DFT results

* CdZnTe2 (space group P-4m2, No. 115), uniaxial [001] strain of +1.6%, laterally clamped: GGA-PBEsol theoretical E_g 0.8 eV
* InGaTe2 (space group P4/ncc, No. 130): SCAN (remark: doubtful: it includes the strain energy of another functional's geometry) energy relative to the P3m1 phase 76.33 meV per atom
* In4Al3P3As4 (space group R3m), -0.5% biaxial strain in the (0001) plane: GGA-PBE (remark: doubtful: the gap is so narrow that the bands may be inverted) CBM effective mass 0.04 m_0
* NbPt2Se6 (space group P-3m1): rev-vdW-DF2 average volume per atom 22 Å3/atom
* hexagonal GeSb4Te7, biaxially strained by -2.4% in the (0001) plane: rev-vdW-DF2 average volume per atom 31 Å3/atom
* Rb3Ca2Cl7 (space group I4/mmm, No. 139): LDA theoretical E_g 4.7 eV
* TaZrSi2 (space group R-3m, No. 166), biaxially strained by +2% in the (0001) plane: WC lowest optical-branch frequency at the BZ center (negative for an imaginary mode) 147.8 cm^-1
* LaBi2O4Cl (space group P4/mmm, No. 123), applied [110]–[001] shear of +2.25%: r²SCAN CBM effective mass 0.30 m_0